At the HSE level, ZnBa2Cl6 in P-62m shows a computed E_g (direct) of 5.44 eV.